Calculated properties

At the DFT-PBEsol level, a Ta-on-Nb substitution (Ta_Nb) (site 1 of 5) in Nb14ZnSn (space group P4/mmm) (site fraction 1/28) shows an average DOS within approximately ±0.4 eV of the Fermi level of 1.042 states/eV per atom.
At the r2SCAN+rVV10 level, SrMgAu5 (space group I-4m2) shows an average DOS within approximately ±0.4 eV of the Fermi level of 0.318 states/eV per atom.